Relaxed structures from a DFT study of interstitial Ni at the perfect screw dislocation in GaP (F-43m)

They can include metastable forms and reference structures, such as a clean host or a free molecule. Learned potentials proposed many of the starting structures, and made any amorphous part.

The defect in the dipole's cell (Ga288NiP288, charge -1, net moment 1 μB), relaxed in r2SCAN:
577
Lattice="20.4179 -18.8984 1.9269 19.8643 18.8984 -1.9277 0 0 15.4207" pbc="T T T"
Ga 28.945 9.83 -0.921
Ga 13.31 6.627 -0.656
P 13.316 8.984 -0.724
P 26.706 9.092 -0.711
Ga 15.539 9.786 -0.564
Ga 24.452 13.035 -0.558
P 17.798 5.882 -0.484
P 24.485 5.938 -0.534
Ga 20.02 6.691 -0.465
P 20.012 9.053 -0.498
Ga 22.236 9.862 -0.534
P 15.543 12.145 -0.521
P 22.228 12.225 -0.47
Ga 17.825 3.524 -0.351
Ga 17.76 12.956 -0.433
P 17.747 15.315 -0.282
Ga 19.952 16.138 -0.26
P 36.948 -0.444 0.044
Ga 39.144 0.383 0.048
P 19.871 18.494 -0.003
Ga 32.524 0.251 0.129
Ga 5.564 0.465 0.104
Ga 26.855 -2.672 0.306
Ga 13.569 -2.846 0.359
P 5.476 2.812 0.371
Ga 28.798 0.575 0.45
Ga 34.576 3.456 0.462
P 32.361 2.614 0.647
Ga 7.699 3.566 0.602
P 29.248 -6.629 0.733
Ga 11.346 -6.057 0.748
P 11.389 -3.737 0.662
P 7.702 5.937 0.695
Ga 30.082 6.675 0.891
P 9.946 9.054 0.915
Ga 9.933 6.687 1.008
P 30.083 9.042 0.96
P 9.087 -6.705 1.085
Ga 31.483 -5.919 1.189
P 27.826 6.002 1.189
Ga 12.199 9.757 1.177
P 31.581 -3.594 1.349
P 12.234 2.678 1.283
Ga 27.851 3.668 1.281
P 14.442 5.848 1.315
Ga 25.59 9.885 1.252
P 25.59 12.252 1.323
Ni 29.759 -2.403 1.437
Ga 16.667 6.65 1.421
Ga 23.366 6.724 1.399
P 16.665 9.011 1.378
P 23.361 9.087 1.378
Ga 18.887 9.82 1.431
Ga 14.434 12.918 1.41
P 4.557 -3.498 1.535
Ga 6.766 -2.661 1.461
P 10.296 -0.553 1.499
P 25.635 2.801 1.525
Ga 14.453 3.488 1.457
P 21.142 5.915 1.47
P 18.88 12.18 1.487
Ga 21.098 12.994 1.482
Ga 33.738 -2.822 1.628
P 18.946 2.738 1.611
Ga 21.163 3.553 1.596
P 21.07 15.353 1.639
Ga 12.434 0.353 1.835
Ga 25.571 0.429 1.805
P 16.811 -0.439 1.931
P 23.389 -0.378 1.885
Ga 2.197 0.424 1.942
Ga 19.016 0.383 1.874
P 33.662 -0.468 2.027
P 6.683 -0.322 2.012
Ga 35.853 0.36 2.026
P 19.223 -16.158 2.223
Ga 21.437 -15.337 2.227
P 21.33 -3.547 2.165
Ga 16.877 -2.795 2.17
Ga 23.55 -2.727 2.176
P 19.144 -6.719 2.334
Ga 21.367 -5.904 2.324
P 14.665 -3.609 2.305
P 28.047 -3.47 2.279
P 35.752 2.712 2.335
Ga 4.362 3.593 2.311
P 21.416 -12.977 2.352
Ga 16.932 -12.257 2.41
Ga 23.638 -12.168 2.415
P 16.93 -9.892 2.45
P 23.636 -9.806 2.433
Ga 19.155 -9.081 2.391
Ga 14.678 -5.968 2.44
P 14.707 -13.068 2.517
P 25.858 -6.634 2.457
Ga 10.192 -2.801 2.499
Ga 25.861 -8.99 2.55
Ga 28.093 -5.825 2.578
P 8.822 2.888 2.615
Ga 12.456 -9.115 2.664
P 12.457 -6.757 2.672
Ga 31.224 3.506 2.685
P 31.222 5.875 2.759
Ga 8.74 0.568 2.895
Ga 28.95 9.851 2.935
Ga 28.806 0.624 2.973
P 11.08 5.872 3.004
P 32.643 -6.801 3.095
Ga 7.963 -5.862 3.072
Ga 11.074 3.502 3.107
P 13.321 8.981 3.145
P 7.985 -3.484 3.229
P 28.967 2.947 3.209
Ga 13.318 6.626 3.209
Ga 26.705 6.748 3.159
P 26.709 9.108 3.154
P 24.482 5.951 3.323
Ga 15.544 9.78 3.297
Ga 22.233 9.857 3.321
P 15.55 12.139 3.346
Ga 24.45 13.028 3.292
Ga 30.791 -2.653 3.444
P 15.584 2.698 3.445
Ga 24.502 3.589 3.436
P 17.79 5.873 3.372
Ga 20.014 6.685 3.389
P 20.009 9.047 3.357
P 22.227 12.219 3.384
Ga 17.766 12.955 3.431
P 34.889 -3.625 3.516
Ga 3.413 -2.721 3.521
P 22.283 2.778 3.54
Ga 17.808 3.511 3.505
Ga 37.079 -2.799 3.611
P 17.761 15.314 3.595
Ga 19.96 16.141 3.609
P 20.126 -0.409 3.82
P 26.769 -0.305 3.751
Ga 15.619 0.353 3.801
Ga 22.314 0.421 3.787
P 13.372 -0.461 3.908
P 3.266 -0.375 3.851
P 37.02 -0.442 3.882
Ga 5.444 0.431 3.926
Ga 39.204 0.39 3.896
P 19.871 18.496 3.885
Ga 32.618 0.387 4.021
P 22.566 -16.119 4.132
P 17.999 -3.585 4.107
Ga 20.211 -2.765 4.064
Ga 18.101 -15.373 4.186
P 24.722 -3.489 4.153
Ga 13.516 -2.811 4.212
Ga 26.958 -2.644 4.151
P 5.486 2.802 4.229
P 18.074 -13.012 4.316
P 24.763 -12.946 4.349
Ga 20.295 -12.202 4.289
P 20.286 -9.84 4.32
Ga 22.512 -9.029 4.345
P 22.503 -6.667 4.275
Ga 18.027 -5.943 4.255
Ga 24.732 -5.85 4.345
Ga 34.619 3.507 4.321
Ga 15.813 -9.111 4.393
P 15.808 -6.751 4.351
P 30.451 -0.461 4.376
Ga 13.591 -12.267 4.485
Ga 26.988 -12.153 4.512
P 13.591 -9.909 4.544
P 26.991 -9.794 4.503
P 11.272 -3.511 4.497
P 32.405 2.711 4.511
Ga 7.689 3.678 4.497
P 29.238 -6.669 4.597
Ga 11.297 -5.907 4.596
P 7.684 6.008 4.565
Ga 29.23 -9.034 4.713
Ga 30.07 6.675 4.746
P 30.078 9.042 4.811
P 9.946 9.051 4.776
P 9.079 -6.676 4.946
Ga 9.938 6.69 4.862
Ga 31.511 -6.078 4.987
Ga 12.195 9.758 5.044
P 27.824 5.971 5.064
Ga 25.579 9.892 5.11
P 31.665 -3.764 5.229
P 12.221 2.631 5.17
Ga 27.823 3.613 5.176
P 14.436 5.829 5.18
P 16.665 9.003 5.239
P 23.356 9.086 5.235
P 25.575 12.249 5.184
Ga 6.785 -2.696 5.291
Ga 14.445 3.462 5.328
P 21.136 5.917 5.325
Ga 16.663 6.64 5.281
Ga 23.358 6.724 5.256
Ga 18.888 9.815 5.289
P 18.886 12.177 5.348
Ga 14.425 12.91 5.268
Ga 21.105 12.995 5.34
P 4.563 -3.511 5.385
P 25.606 2.813 5.376
Ga 21.157 3.558 5.446
Ga 33.822 -2.841 5.474
Ga 8.711 0.527 5.514
P 18.941 2.738 5.461
P 21.084 15.356 5.5
Ga 25.64 0.456 5.634
P 16.801 -0.446 5.726
P 23.434 -0.365 5.732
Ga 18.995 0.382 5.696
P 33.797 -0.486 5.813
P 6.575 -0.369 5.801
Ga 2.205 0.424 5.838
Ga 12.344 0.318 5.905
Ga 35.947 0.364 5.852
P 21.339 -3.54 6.018
Ga 16.863 -2.8 6.005
Ga 23.56 -2.717 6.025
P 19.238 -16.154 6.078
Ga 21.448 -15.337 6.081
P 14.654 -3.617 6.127
P 21.423 -12.977 6.207
Ga 19.162 -9.071 6.249
P 19.148 -6.711 6.193
Ga 21.37 -5.899 6.18
P 28.107 -3.503 6.239
P 35.769 2.707 6.185
Ga 4.361 3.59 6.154
Ga 16.948 -12.236 6.268
Ga 23.645 -12.168 6.272
P 16.938 -9.875 6.31
P 23.637 -9.808 6.288
P 25.861 -6.651 6.312
Ga 14.675 -5.975 6.279
P 14.726 -13.031 6.38
Ga 25.867 -9.012 6.402
P 8.818 2.768 6.407
Ga 12.451 -9.116 6.487
P 12.449 -6.755 6.468
Ga 28.099 -5.866 6.462
Ga 31.182 3.498 6.548
Ga 10.191 -2.895 6.568
P 30.445 -0.548 6.647
P 31.204 5.87 6.614
Ga 28.943 9.838 6.793
Ga 7.944 -5.875 6.941
Ga 30.333 -2.885 6.888
P 10.283 -0.569 6.906
Ga 11.037 3.504 6.94
P 11.065 5.87 6.859
P 32.623 -6.797 6.974
P 28.948 2.786 7.048
Ga 26.692 6.763 7.002
P 13.314 8.98 7.004
P 26.7 9.113 7.007
P 7.946 -3.511 7.117
Ga 13.308 6.622 7.065
P 17.799 5.881 7.231
P 24.475 5.95 7.177
Ga 20.021 6.69 7.249
P 20.014 9.051 7.217
Ga 15.54 9.779 7.153
Ga 22.238 9.862 7.18
P 15.539 12.138 7.204
P 22.231 12.224 7.245
Ga 24.454 13.035 7.156
P 15.612 2.702 7.309
Ga 24.489 3.588 7.301
Ga 17.758 12.951 7.285
P 34.881 -3.632 7.395
Ga 3.429 -2.715 7.377
P 22.269 2.777 7.392
Ga 17.824 3.524 7.362
Ga 37.07 -2.799 7.476
P 17.751 15.31 7.454
Ga 19.954 16.136 7.464
P 26.672 -0.379 7.602
Ga 22.289 0.419 7.613
P 13.631 -0.488 7.746
P 3.351 -0.365 7.722
P 20.087 -0.406 7.663
Ga 32.5 0.306 7.657
Ga 15.782 0.36 7.655
P 19.864 18.49 7.728
P 36.974 -0.447 7.773
Ga 39.163 0.385 7.774
Ga 5.566 0.463 7.821
Ga 20.184 -2.762 7.903
Ga 28.79 0.551 7.915
P 22.564 -16.118 7.995
Ga 18.111 -15.371 8.042
P 17.973 -3.581 7.954
P 24.68 -3.517 8.007
Ga 20.298 -12.205 8.144
P 22.494 -6.68 8.129
Ga 18.014 -5.941 8.109
Ga 13.568 -2.845 8.069
Ga 26.908 -2.71 8.06
P 5.476 2.811 8.086
P 18.078 -13.013 8.17
P 24.763 -12.949 8.209
P 20.285 -9.846 8.175
Ga 22.509 -9.039 8.201
P 15.791 -6.745 8.208
Ga 24.719 -5.873 8.198
Ga 34.583 3.463 8.16
Ga 13.575 -12.257 8.343
Ga 15.802 -9.108 8.251
P 32.361 2.631 8.328
Ga 7.7 3.564 8.316
Ga 26.982 -12.143 8.397
P 13.57 -9.887 8.4
P 26.985 -9.79 8.374
P 11.388 -3.736 8.372
P 7.701 5.934 8.41
P 29.225 -6.685 8.465
Ga 11.346 -6.055 8.459
Ga 29.228 -9.047 8.578
Ga 30.075 6.676 8.605
P 9.94 9.047 8.638
Ga 9.934 6.681 8.724
P 30.08 9.043 8.672
P 9.087 -6.699 8.797
Ga 31.463 -5.972 8.832
P 31.491 -3.612 8.829
P 27.82 6.001 8.898
Ga 12.18 9.796 8.882
P 12.235 2.679 8.996
Ga 27.833 3.666 8.977
P 14.442 5.851 9.033
Ga 25.589 9.889 8.974
P 25.592 12.255 9.04
Ga 16.668 6.65 9.136
Ga 23.364 6.726 9.115
P 16.664 9.01 9.095
P 23.361 9.089 9.093
Ga 18.887 9.818 9.145
Ga 14.401 12.934 9.113
Ga 6.77 -2.661 9.175
P 10.297 -0.552 9.211
P 25.617 2.798 9.215
Ga 14.453 3.49 9.173
P 21.142 5.915 9.184
P 18.878 12.178 9.203
Ga 21.097 12.991 9.196
P 4.562 -3.499 9.251
Ga 33.69 -2.819 9.279
P 18.945 2.737 9.324
Ga 21.161 3.553 9.31
P 21.073 15.349 9.357
Ga 12.435 0.354 9.547
Ga 25.544 0.424 9.481
P 33.522 -0.48 9.639
P 16.809 -0.44 9.645
P 23.364 -0.381 9.573
Ga 19.013 0.383 9.591
P 6.687 -0.322 9.726
Ga 35.759 0.339 9.698
Ga 2.191 0.422 9.664
P 19.229 -16.158 9.941
Ga 21.441 -15.337 9.943
P 21.293 -3.555 9.857
Ga 16.872 -2.797 9.877
Ga 23.496 -2.731 9.857
P 19.136 -6.724 10.043
Ga 21.357 -5.911 10.031
P 14.661 -3.61 10.015
P 35.719 2.691 10.041
Ga 4.36 3.591 10.025
P 21.415 -12.979 10.066
Ga 16.933 -12.257 10.119
Ga 23.637 -12.172 10.128
P 23.631 -9.812 10.146
Ga 19.152 -9.084 10.101
P 28.088 -3.498 10.094
P 14.707 -13.064 10.223
P 16.927 -9.893 10.16
P 25.848 -6.647 10.171
Ga 14.677 -5.97 10.151
Ga 10.195 -2.801 10.211
Ga 25.856 -9.003 10.263
Ga 28.081 -5.855 10.314
P 8.824 2.89 10.328
Ga 12.454 -9.116 10.377
P 12.456 -6.758 10.384
Ga 28.825 0.53 10.435
Ga 31.201 3.473 10.381
P 31.213 5.849 10.463
Ga 8.744 0.569 10.608
Ga 30.368 -2.872 10.678
P 11.08 5.875 10.719
Ga 28.95 9.845 10.651
P 32.592 -6.746 10.81
Ga 7.965 -5.862 10.786
Ga 11.077 3.504 10.821
P 7.989 -3.484 10.943
P 28.955 2.842 10.851
Ga 13.311 6.649 10.917
Ga 26.712 6.732 10.876
P 13.306 9.013 10.851
P 26.712 9.096 10.87
P 24.485 5.945 11.033
Ga 15.535 9.797 11.003
Ga 22.234 9.855 11.035
P 15.528 12.157 11.049
Ga 24.45 13.028 11.006
Ga 24.506 3.582 11.14
P 17.792 5.871 11.085
Ga 20.015 6.684 11.103
P 20.01 9.045 11.07
P 22.228 12.217 11.096
Ga 17.749 12.962 11.135
P 34.802 -3.609 11.211
Ga 3.415 -2.723 11.236
P 15.587 2.696 11.158
Ga 17.811 3.51 11.219
Ga 37.014 -2.8 11.312
P 22.287 2.773 11.251
P 17.728 15.321 11.29
Ga 19.936 16.141 11.312
P 26.763 -0.317 11.375
P 20.136 -0.41 11.534
Ga 15.621 0.35 11.516
Ga 22.33 0.416 11.501
P 13.374 -0.462 11.621
P 3.268 -0.377 11.566
P 36.926 -0.445 11.582
Ga 5.446 0.432 11.639
Ga 39.139 0.38 11.605
P 19.847 18.496 11.581
P 30.315 -0.755 11.65
Ga 32.433 0.254 11.706
P 22.564 -16.121 11.848
P 17.988 -3.59 11.815
P 24.609 -3.506 11.823
Ga 20.195 -2.767 11.768
Ga 26.797 -2.663 11.821
Ga 18.077 -15.391 11.897
Ga 13.519 -2.813 11.925
P 5.488 2.803 11.941
P 18.06 -13.028 12.027
Ga 20.284 -12.213 12.002
P 20.276 -9.851 12.031
P 22.486 -6.68 11.985
Ga 18.021 -5.949 11.966
Ga 34.555 3.449 12.03
P 24.76 -12.949 12.062
Ga 15.807 -9.12 12.105
Ga 22.502 -9.039 12.057
P 15.802 -6.759 12.063
Ga 24.709 -5.859 12.05
Ga 13.581 -12.284 12.196
Ga 26.984 -12.155 12.226
P 26.984 -9.797 12.218
P 11.275 -3.513 12.209
P 32.334 2.618 12.207
Ga 7.691 3.681 12.21
P 13.585 -9.923 12.255
P 29.222 -6.68 12.312
Ga 11.298 -5.91 12.309
P 7.686 6.012 12.277
Ga 29.219 -9.039 12.435
Ga 30.076 6.65 12.458
P 30.079 9.023 12.522
P 9.947 9.062 12.489
Ga 9.939 6.699 12.576
P 9.08 -6.681 12.659
Ga 31.458 -5.993 12.727
P 31.478 -3.674 12.695
P 27.843 5.91 12.762
Ga 12.185 9.807 12.751
Ga 25.581 9.885 12.821
P 12.222 2.631 12.881
Ga 27.85 3.53 12.869
P 14.435 5.835 12.881
P 16.661 9.01 12.942
P 23.358 9.08 12.946
P 25.576 12.245 12.895
Ga 6.788 -2.696 13.002
Ga 14.445 3.467 13.034
P 21.14 5.913 13.037
Ga 16.662 6.646 12.988
Ga 23.363 6.716 12.968
Ga 18.885 9.82 12.996
P 18.881 12.182 13.049
Ga 14.407 12.937 12.976
Ga 21.101 12.997 13.045
P 4.567 -3.512 13.098
P 25.614 2.806 13.079
Ga 33.652 -2.844 13.156
Ga 8.713 0.528 13.224
P 18.948 2.735 13.174
Ga 21.166 3.553 13.16
P 21.077 15.359 13.198
Ga 25.707 0.46 13.325
P 16.81 -0.448 13.439
P 23.479 -0.365 13.438
Ga 19.007 0.379 13.413
P 33.645 -0.496 13.549
P 6.579 -0.369 13.511
Ga 2.188 0.424 13.541
Ga 29.985 -2.144 13.636
Ga 12.345 0.318 13.616
Ga 35.83 0.336 13.567
P 21.31 -3.545 13.725
Ga 16.869 -2.802 13.721
Ga 23.517 -2.718 13.726
P 19.217 -16.162 13.79
Ga 21.433 -15.343 13.792
P 14.658 -3.619 13.84
P 27.958 -3.384 13.803
P 21.418 -12.98 13.918
P 19.139 -6.721 13.904
Ga 21.361 -5.905 13.891
P 35.73 2.688 13.895
Ga 4.359 3.594 13.862
Ga 16.924 -12.262 13.978
Ga 23.643 -12.162 13.983
P 16.925 -9.895 14.021
P 23.642 -9.799 13.999
Ga 19.149 -9.083 13.96
P 25.875 -6.611 14.019
Ga 14.675 -5.979 13.992
P 14.698 -13.074 14.089
Ga 25.873 -8.984 14.113
Ga 28.115 -5.769 14.139
P 8.819 2.769 14.117
Ga 12.45 -9.126 14.199
P 12.449 -6.763 14.18
Ga 10.193 -2.896 14.278
Ga 31.18 3.451 14.267
P 31.206 5.837 14.329
P 10.284 -0.57 14.616
Ga 11.038 3.506 14.649
P 11.067 5.872 14.567
P 32.597 -6.738 14.698
Ga 7.944 -5.877 14.651
Ga 26.707 6.735 14.698
P 7.948 -3.513 14.828
P 28.962 2.738 14.786
P 15.613 2.702 15.015
Ga 24.508 3.576 15.019
P 34.817 -3.608 15.072
Ga 3.424 -2.713 15.081
P 22.284 2.772 15.106
Ga 37.023 -2.799 15.167
P 26.708 -0.339 15.348
Ga 22.326 0.413 15.326
P 3.349 -0.363 15.421
P 20.113 -0.406 15.377
Ga 15.783 0.36 15.362
P 30.493 -0.889 15.472
P 13.632 -0.489 15.455
Ga 20.197 -2.761 15.629
P 22.56 -16.117 15.702
P 17.983 -3.581 15.673
P 24.645 -3.508 15.692
Ga 18.08 -15.386 15.751
P 22.494 -6.679 15.839
Ga 18.015 -5.942 15.822
P 18.065 -13.025 15.88
P 24.765 -12.942 15.918
Ga 20.287 -12.212 15.853
P 20.281 -9.851 15.884
Ga 22.506 -9.038 15.911
P 15.792 -6.749 15.92
Ga 24.717 -5.86 15.905
Ga 15.799 -9.114 15.961
Ga 13.569 -12.273 16.055
Ga 26.985 -12.128 16.105
P 13.569 -9.899 16.111
P 26.993 -9.771 16.082
Ga 29.233 -9.002 16.277
